{"compound": "aqueous Al-O scission with Cl⁻ as the etching species (Al(OH)2(H2O)-OAl(OH)2(H2O) cluster for Al2O3)", "system": "1 M etchant, 3 more waters treated explicitly, bond from the metal to the incoming group forms first", "method": "ωB97M-V/C-PCM//B3LYP-D4", "remark": "this method missed its lab check; includes the metal's uptake of water; the metal may hold too few waters; forms with a further bridge, which can be much lower, were left out", "free energy at 25 °C of the intermediate with the bond unbroken and a new non-aqua ligand on the metal centre, relative to the isolated reactants [kJ mol⁻¹]": -10.5, "relative Gibbs energy of the post-reaction complex (25 °C, separated reactants as zero) [kJ mol⁻¹]": 2.1}
{"compound": "stibnite antimony sulfide", "system": "C incorporated on the S sublattice, 4c site, 3 antimony neighbours, average distance 2.72 Å, chemical potentials fixed at the pure-element values", "method": "HSE06", "remark": "not checked against measurements", "defect formation energy with EF halfway between the VBM and CBM [eV]": 3.87, "defect charge state q (EF at midgap) [e]": 2, "formation energy at the VBM for charge state +2 [eV]": 2.03, "formation energy at the VBM for charge state 0 [eV]": 3.89, "formation energy at the VBM for charge state -2 [eV]": 5.84}
{"compound": "MoO2F2* → MoO2F* + F* on Mo(110) precovered with 10.7 F/nm²", "system": "in-plane cell area 1.12 nm²", "method": "r²SCAN+rVV10//rev-vdW-DF2", "remark": "the same calculation in rev-vdW-DF2 missed its lab check on clean surfaces' barriers; the layer rearranges into a higher form than its reference, and a lower one may exist; the layer has a lower arrangement that the search missed; the saddle has no imaginary mode on a rigid slab; an earlier saddle may be higher; the top lies below the separated reactants or products", "barrier height from the adsorbed reactant to the transition state [eV]": -0.04}
{"compound": "wurtzite gallium nitride", "space_group": "P6_3mc, no. 186", "system": "Al-Ca pair (Al(Ga)–Ca(Ga)), charge 0, spin 1/2, about C1 symmetry, nucleus: Ga with 4 N at 1.93 to 1.95 Å, 3.38 Å from the atom with the most spin", "method": "r²SCAN on HSE06 geometries", "⁶⁹Ga quadrupolar coupling constant CQ [MHz]": -3.36, "net spin within the atom's Voronoi cell [electrons]": -0.002}
{"compound": "α-quartz SiO2(10-10) with 7.6 vicinal silanols per nm²", "system": "etch step (*O)2SiF2 + HF(g) → (*O)SiF3 + *OH (HF breaking the Si-O back bond; once the site has reacted with 1 HF), 1.31 nm² cell", "method": "r²SCAN+rVV10", "remark": "charges from the smooth valence density", "total Bader charge of the gas-derived atoms at the transition state [e]": -0.10, "sum of the Bader charges of the atoms from the gas phase (products adsorbed) [e]": -0.15}
{"compound": "amorphous phase of In-Ga-Zn-O with 1:1:4 cation stoichiometry", "system": "Ga atom (bonded to 4 O; 3.81 Å from the defect) at an O vacancy (charge +2; the missing O was bonded to 1 Ga and 2 Zn; nearest metals Zn at 2.1 Å, Zn at 2.3 Å, Ga at 2.9 Å, Zn at 3.1 Å and Zn at 3.2 Å)", "method": "r2SCAN", "remark": "not checked against measurements; a learned potential made the glass; without the cell's charged background, about 0.2 eV higher per unit of positive charge; with the core hole its sign may differ", "initial-state Ga 1s core-level binding energy shift relative to the Ga average in the defect-free film [eV]": 0.28, "initial-state Ga 1s core-level shift (CLS) from the same atom's binding energy in the pristine structure [eV]": 0.12}
{"compound": "initially bare Ge(100), with buckled dimers (p(2×2)), then modified (added F: 7.8 per nm²)", "system": "recoil ejection of F from the surface, kick along the outward normal to the F atom, which has 1 F-Ge bond to the surface and is outermost, 1.28 nm² cell at 0 K, one trajectory after a recoil of 5.425 eV", "method": "r²SCAN molecular dynamics", "potential energy change at 7.7 fs [eV]": 1.64, "potential energy change at 17.56 fs [eV]": 3.24, "potential energy change at 31.03 fs [eV]": 4.07, "potential energy change at 45.42 fs [eV]": 4.43, "potential energy change at 64.99 fs [eV]": 4.66}
{"compound": "clean (0001) surface of ruthenium", "system": "band of the C-C stretch of CH bonded to two C and Ru (mixed with the skeletal bend at Ru bonded to two C and 9 Ru; the 2nd highest in wavenumber of 3 such; one mode per cell) at the reacting site before the step C5H5* → C5H4* + H* (earlier: Cp is adsorbed alone), in-plane cell area of 1.0 nm²", "method": "rev-vdW-DF2", "remark": "such values missed their lab check in r2SCAN+rVV10", "band position (harmonic approximation) [cm⁻¹]": 980}
{"compound": "hydroxylated α-Al2O3(0001) (15.3 bridging OH/nm²)", "system": "band of the Ru-C stretch of C bonded to three C and Ru (mixed with the antisymmetric Ru-C stretch of CH bonded to two C and Ru; one mode per cell) at the reacting site after the step O-H* + Ru(EtCp)2 → O-Ru(EtCp)* + EtCpH, in-plane cell area of 1.4 nm²", "method": "r²SCAN+rVV10", "remark": "the product may have lower forms", "avg. bond length (stretching bonds) [Å]": 2.104, "bond-parallel Cartesian force constant k∥ between the two bonded atoms [eV/Å²]": 8.7, "contrib. of named motion to band [%]": 33}
{"compound": "rhombohedral BTO", "system": "Mo incorporated on the Ti sublattice", "method": "DD-RSH-CAM", "remark": "this charge state isn't settled", "nearest-neighbour Mo–O distance, charge state -4 [Å]": 2.09, "off-center distance of the Mo dopant, charge state -4 [Å]": 0.18}
{"compound": "amorphous phase of In-Ga-Zn-O with 1:3:6 cation stoichiometry", "system": "Ga atom (bonded to 4 O; 3.58 Å from the defect) at an O vacancy (charge +2; the missing O was bonded to 4 Zn; nearest metals Zn at 2.4 Å, Zn at 2.8 Å, Zn at 3.0 Å, Zn at 3.1 Å and Ga at 3.6 Å)", "method": "r2SCAN", "remark": "such values missed their lab check; a learned potential made the glass; includes a lasting rearrangement of the glass", "⁷¹Ga NMR quadrupolar coupling parameter C_Q [MHz]": 17.8, "EFG tensor asymmetry": 0.29}
{"compound": "α-In2Se3-like In2S3 homobilayer in AcBbA BcCaB registry (bottom layer tetrahedral side up, top layer tetrahedral side down)", "system": "biaxial strain of -2%, stacking sequence read from the bottom up, capital letters denote anions", "method": "optB86b-vdW", "remark": "not checked against measurements; a layer's own planes slip at some shifts, so it may keep its form only by symmetry", "VBM energy with the top-side vacuum level set to zero [eV]": -7.047, "conduction band minimum relative to the top vacuum level [eV]": -6.086}
{"compound": "bare CoSi2(111) slab whose topmost trilayer is Si–Co–Si", "system": "Cl atom (bonded to W, and to Si of the surface; one of 2 alike) of intact adsorbed WOCl4, at a coverage of 0.91/nm²", "method": "RPBE ΔSCF on r²SCAN+rVV10 geometries", "remark": "not checked against measurements; partly dissociated, with a bond stretched by over 18%; at best metastable, as a reacted form is lower", "ΔBE(Cl 2p3/2) vs. Cl bonded to W in WOCl4(g) (adsorbate-free surface work function Φ added) [eV]": -2.11}
{"compound": "amorphous oxide of In and Ga in the atomic ratio 1:5", "system": "Ga atom (neighbours O at 1.87, 1.90, 2.00 and 2.12 Å; H at 1.57 Å; nearest metal Ga at 3.00 Å; 1.57 Å from the defect) at interstitial H (charge -1; as H on metal; nearest metals Ga at 1.6 Å, Ga at 2.3 Å, Ga at 2.4 Å, Ga at 2.8 Å and Ga at 3.0 Å)", "method": "HSE06 on r²SCAN geometries", "remark": "such values missed their lab check; a learned potential made the glass; usually not the lowest form at this charge", "⁷¹Ga NMR quadrupolar coupling parameter C_Q [MHz]": -28.2, "EFG tensor asymmetry": 0.38}
{"compound": "ZrO2 (polar orthorhombic, No. 29) doped with Ta on 6.25% of cation sites and N on 3.12% of anion sites", "system": "fully relaxed, one Zr30Ta2O62N2 SQS, uniform switching through the tetragonal P4_2/nmc structure", "method": "LDA", "remark": "not checked against measurements", "ΔEsw (switching barrier) [meV per formula unit]": 40.2, "energy of the switched state relative to the initial state, with the dopant sites unchanged [meV per formula unit]": 0.3, "half of the polarisation reversal 2P_s along the c-axis [μC/cm²]": 56.2}
{"compound": "cubic OsAl", "space_group": "Pm-3m, no. 221", "system": "vacancy-assisted Au migration, substituting for Os, as a complex with a vacant Os site", "method": "r2SCAN", "remark": "not checked against measurements", "Eb(solute–vacancy), with Eb > 0 for attraction [eV]": 0.28}
{"compound": "wurtzite aluminum nitride", "space_group": "P6_3mc, no. 186", "system": "Ti incorporated on the Al sublattice, charge 0, spin 1/2, about Cs symmetry, nucleus: Ti with 4 N at 1.96 to 2.06 Å, part of the defect and with the most spin", "method": "HSE06", "remark": "not checked against measurements", "e²qQ/h of ⁴⁷Ti [MHz]": 41.4, "asymmetry parameter of the electric-field-gradient (EFG) tensor": 0.44}
{"compound": "hexagonal titanium silicon carbide (Ti3SiC2)", "space_group": "P6_3/mmc, no. 194", "system": "Cr incorporated on the Ti sublattice, energetically preferred site among the inequivalent ones", "method": "PBEsol on r²SCAN geometries", "μ(Cr) [μB]": 0}
{"compound": "gas-phase reaction between MoCl4 and SiCl3 yielding MoCl3 and SiCl4 by abstraction", "method": "transition-state theory with Eckart tunneling on CCSD(T)//ωB97X-D3(BJ)", "remark": "not checked against measurements; overstated, as the saddle lies below the reactants; its basis overbinds saddles with such heavy atoms, so the barrier is probably too low", "log10 of the high-pressure-limit rate constant (cm³ molecule⁻¹ s⁻¹) at 100 °C": -14.0, "log10 of the high-pressure-limit rate constant (cm³ molecule⁻¹ s⁻¹) at 200 °C": -14.3, "log10 of the high-pressure-limit rate constant (cm³ molecule⁻¹ s⁻¹) at 300 °C": -14.5, "log10 of the high-pressure-limit rate constant (cm³ molecule⁻¹ s⁻¹) at 400 °C": -14.6}
{"compound": "monoclinic gallium(III) oxide", "system": "Sn-O pair (Sn(Ga)–O(i)), charge 0, spin 1/2, on the Ga site with 6 O at a mean 2.00 Å, about C1 symmetry, nucleus: Ga with 5 O at 1.86 to 2.01 Å, 2.01 Å from the atom with the most spin", "method": "DD-PBE0 on HSE06 geometries", "remark": "this charge is never the stable one; the isotropic part lacks core polarization", "Fermi contact term for ⁶⁹Ga [MHz]": -82.8, "axial hyperfine coupling constant b of ⁶⁹Ga (with A∥ = a + 2b) [MHz]": -1.86}
{"compound": "gas-phase ion-pair formation e⁻ + PtCl2(PMe3) → PtCl(PMe3)⁺ + Cl⁻ + e⁻", "method": "PBE0-D3(BJ)//ωB97X-D3(BJ)", "remark": "not checked against measurements", "thermochemical threshold at 0 K [eV]": 7.43}
{"compound": "(111) face of bare platinum", "system": "ordered monolayer of the carboxylic acid C7H6O2 (R-COOH → RCOO* + ½ H2, R = phenyl), 3.75 molecules/nm², 1 per cell", "method": "rev-vdW-DF2", "remark": "this kind of calculation missed its lab check; such tilts were far too large", "tilt angle of the tails relative to the surface normal [°]": 10}
{"compound": "antipolar Pbca-ZrO2 with 18.8% of the host cations replaced by praseodymium and 4.69% of the oxygen sites left vacant to compensate", "system": "fully relaxed, single Zr26Pr6O61 SQS", "method": "r²SCAN+rVV10", "remark": "not checked against measurements", "shortest axis of the pseudocubic unit cell [Å]": 5.166, "intermediate edge length of the pseudocubic cell [Å]": 5.185, "max(apc, bpc, cpc) [Å]": 5.279}
{"compound": "slab of Si(110) whose top-layer atoms are each capped with one F", "system": "etch step (*Si)(*SiF)SiF2 + F(g) → (*SiF)SiF3 + *Si• (F• breaking the Si-Si back bond; once the site has reacted with 1 F2), simulation cell of 1.25 nm²", "method": "r²SCAN+rVV10", "Si–F distance of the newly created bond at the product geometry [Å]": 1.57}